First-principles data

PdSe2 in Pa-3 / vdW-DF3-opt2 / N(E) within ~0.4 eV of E_F: 0.583 states/eV per atom
MnAl12 in Im-3, Co substituting for Al, 8.33% Co / PBEsol+DMFT / largest lasting magnetic moment of any d shell in the paramagnetic regime: 0.504 μB / largest instantaneous d-shell magnetic moment: 1.968 μB
cubic Sr-Ca-Mg compound SrCa3Mg in Pm-3m / HSE / N(E) within ~0.4 eV of E_F: 0.843 states/eV per atom
B4 ZnO, point defect Se_{O}, substitution level 1/24 / r²SCAN / lattice constant a: 3.263 Å / cell parameter along the c axis: 5.266 Å / average distance from the dopant site to its 4 nearest neighbors: 2.343 Å / ΔV/V (per-atom volumes): 2.759 %